DFT results

formula	symmetry	theory	⟨d$_{NN}$⟩ (Al site, 6-fold coordination) [angstrom]
monoclinic Al$_2$Ta$_3$C$_5$	C2/m	r²SCAN	2.186
monoclinic Al$_5$InN$_6$	P2/m	PBE	2.077